Cr6CN [P-1] | r²SCAN | shortest Cr–N bond length 1.93 Å | shortest Cr–C bond length 1.95 Å
KNaIn2Br4 [P2/m] | r²SCAN+rVV10 | shortest Na–Br bond length 3.04 Å | shortest K–Br bond length 3.18 Å | shortest In–Br bond length 3.24 Å
cubic ScFeZn$_4$ [F$\bar{4}$3m, #216] | r²SCAN | Zn–Zn nearest-neighbor distance 2.49 Å | shortest Fe–Zn bond length 2.93 Å | shortest Sc–Zn bond length 2.93 Å
Cs3PaTe4 [Cmmm] | r²SCAN+rVV10 | shortest Pa–Te bond length 2.91 Å | shortest Cs–Te bond length 3.66 Å
Ca2Pd5Ge2 [P4/mmm] | r²SCAN | shortest Pd–Ge bond length 2.44 Å | shortest Ca–Pd bond length 2.93 Å | Pd–Pd nearest-neighbor distance 2.93 Å | shortest Ca–Ge bond length 3.25 Å
monoclinic Ba$_6$Sb$_2$PN [P2$_1$/c, #14] | r²SCAN+rVV10 | shortest Ba–N bond length 2.78 Å | shortest Ba–P bond length 3.11 Å | shortest Ba–Sb bond length 3.49 Å
tetragonal Bi$_2$AmO$_4$I [P4/mmm, #123] | r²SCAN | shortest Bi–O bond length 2.25 Å | shortest Am–O bond length 2.46 Å | shortest Bi–I bond length 3.66 Å
monoclinic KLiTlI$_3$ [P2$_1$/m, #11] | r²SCAN+rVV10 | shortest Li–I bond length 2.69 Å | shortest Tl–I bond length 3.34 Å | shortest K–I bond length 3.47 Å
triclinic TlZnI$_3$ [P1, #1] | r²SCAN+rVV10 | shortest Zn–I bond length 2.55 Å | shortest Tl–I bond length 3.47 Å
hexagonal Hf$_4$AlC$_2$S [P$\bar{6}$m2, #187] | r²SCAN | shortest Hf–C bond length 2.27 Å | shortest Hf–S bond length 2.64 Å | shortest Hf–Al bond length 3.00 Å
triclinic Am$_3$NbO$_7$ [P$\bar{1}$, #2] | r²SCAN | shortest Nb–O bond length 1.98 Å | shortest Am–O bond length 2.22 Å
BiCu2O2(PO4) [Pnma] | r²SCAN+U | shortest P–O bond length 1.52 Å | shortest Cu–O bond length 1.93 Å | shortest Bi–O bond length 2.21 Å